Simulation summary

At the r2SCAN+rVV10 level, a Hf atom (bonded to 4 Br, and to N of the surface) of intact adsorbed HfBr4 on β-Si3N4(0001) with 6.0 NH2 and 6.0 NH per nm² (coverage 0.67 per nm²) shows a shortest bond length Hf-Br of 2.50 Å, a longest bond length Hf-Br of 2.58 Å, a bond length Hf-N (to the surface) of 2.19 Å and a height above the adsorbate-free surface's top heavy atom of 2.1 Å.